Q: What does HSE06+D3 give for arsenic(III) iodide (AsI3) [#148]?
A: The calculated Eg^dir is 2.85 eV, the mass density is 5.30 g/cc and the energy relative to competing phases is -75 meV per atom.
Measurements on it find a density of 4.73 g/cm³ (hexagonal, 298 K).

Q: What does derived from G0W0@r2SCAN give for LuZnPO [#166]?
A: The calculated abs(Eg(G0W0) − 2.3 eV) is 0.42 eV.

Task: estimate the r²SCAN result for CsCaAuHg3 [#11].
Answer: volume per atom 32 Å3/atom

Q: What does PBEsol+DMFT at 600 K with a fixed double counting, paramagnetic give for ε′-iron monohydride (double counting: fixed, kelvin: 600)?
A: The DMFT gap in the paramagnetic phase is 0.0 eV, the DMFT mass renormalization is 3.2, the DMFT-calculated electronic heat capacity coefficient per f.u. is 21.4 mJ/(mol K²), the largest dynamically screened local magnetic moment along a single axis in the paramagnetic phase (DMFT) is 1.5 μB and the maximum root-mean-square z component of the instantaneous local moment in DMFT is 2.21 μB.

Q: What does r²SCAN give for Mg2VN3 [#36] (temperature: 300, grain: 20)?
A: The largest principal value of the r2SCAN BTE lattice thermal conductivity tensor at 300 K is 36.85 W/m·K, the directionally averaged lattice thermal conductivity κl at 300 K for a monoisotopic composition (Peierls–Boltzmann equation, r2SCAN) is 35.98 W/m·K, the τ_4ph⁻¹/τ_tot⁻¹ for heat-carrying modes (r2SCAN-BTE, T = 300 K) is 3 %, the phonon mean free path at which the normalized cumulative κL reaches 0.5 (BTE with r2SCAN, T = 300 K) is 89.3 nm, the r2SCAN phonon thermal conductivity in the a direction at 300 K from Boltzmann transport theory is 31.54 W/m·K and the κ_lat,b (300 K, BTE, r2SCAN) is 36.85 W/m·K.

Q: What does r2SCAN with independent particles and HSE06's gap give for LiSrB3S6 [#9]?
A: The ε∞ (IPA) is 4.31, the constringence is 17.7, the polarization anisotropy of the absorption onset is 0.05 eV and the abs. coeff. (589 nm) is 0.00 per μm.

Task: estimate the r2SCAN+rVV10, averaged at 300 K result for Tl2SeBr4Cl2 [#139].
Answer: direction-averaged hole mass 1.57 m0

Q: What does r²SCAN give for CaAlNbO5 [#9]?
A: The E_f is -3.2 eV atom⁻¹.